Simulation summary

Compound, System, Method, Remark, Upper edge of the ALD window within the scanned range of 50 to 400 °C [°C]
"three-reactant thermal ALD of ruthenium on the Ru(0001) facet, with a Ru(CO)5 dose, then a HI dose, then a H2 dose", "doses: 10 Pa for 2 s then 100 Pa for 10 s then 100 Pa for 10 s, with 5 s purges", a mean-field microkinetic model on r2SCAN+rVV10//rev-vdW-DF2 (worse than guessing on published processes), "this model missed its lab check; the model has no sink for the precursor's carbon, so any that stays limits growth; no sign that the precursor is stable; near this end, growth that counts as self-limited may still rise with the dose", 125